Formula, Space group, Functional, Density [g/cm^3], Energy relative to the most stable decomposition products [meV per atom]
Pr7ScNb8O32, "C2, monoclinic", DFT-r2SCAN, 5.94, 18